First-principles data

α-cristobalite SiO2(101) surface with 4.9 single silanol groups/nm², reaction O-Si(NMe2)3* + NH3 → O-Si(NH2)(NMe2)2* + HNMe2 (co-reactant's ligand exchange; following O-H* + Si(NMe2)4 → O-Si(NMe2)3* + HNMe2; the grafted Si is bonded to one O of the surface), lateral cell size 1.63 nm² by r2SCAN+rVV10 (remark: not checked against measurements) → E_ads before reaction (negative = bound) -0.69 eV, E(separated products) − E(separated reactants) -0.04 eV, reaction energy ΔE at the best site sampled, with reactants and products at infinite separation -0.15 eV, energy change on going from infinitely separated reactants to surface-bound products, before any desorb -0.61 eV, volatile by-product desorption energy 0.57 eV
unpassivated Ge(100) p(2×2) surface with buckled dimers, reaction ZrCl4 → ZrCl3* + Cl* (dissociative adsorption), lateral cell area of 1.28 nm² by RPBE//r2SCAN+rVV10 (remark: not checked against measurements) → reactant adsorption energy (negative if bound) -0.06 eV, ΔE_rxn from the separated reactants to the product 0.10 eV, reaction energy at the most stable site found, from separated reactants to product 0.42 eV
β-Si3N4(0001) with NH2 at 6.0 × 10¹⁴ cm⁻² and NH at 6.0 × 10¹⁴ cm⁻², reaction N-H* + SnMe4 → N-SnMe3* + CH4 (first ligand exchange), lateral cell size 1.50 nm² by r2SCAN+rVV10 (remark: not checked against measurements) → E_ads before reaction (negative = bound) -0.51 eV, E(separated products) − E(separated reactants) -0.66 eV, energy change on going from infinitely separated reactants to surface-bound products, before any desorb -0.84 eV, volatile by-product desorption energy 0.18 eV